DFT results

RuPt3 [Pmmm] (on the lattice of RuIr3) was studied in r²SCAN (remark: doubtful), where its mean Fermi velocity ⟨v$_{F}$⟩ equals 3.762 10⁵ m/s.
Within HSE06, Ag2 In1 [R3m] (remark: doubtful) is found to have a mean Fermi velocity ⟨v$_{F}$⟩ of 12.17 10⁵ m/s.